First-principles data

SnSi$_2$O$_6$ (space group C2), +2.4% (010) biaxial strain, out-of-plane dimension fixed by HSEsol => theoretical lowest direct band-gap energy E$_{dir}$ 5.113 eV
γ-Ge$_3$N$_4$ (space group Fd$\bar{3}$m), (001) in-plane biaxial strain of -0.75% by PET-MAD-S 1.6 (machine-learned potential) => atomic volume 10 Å³/atom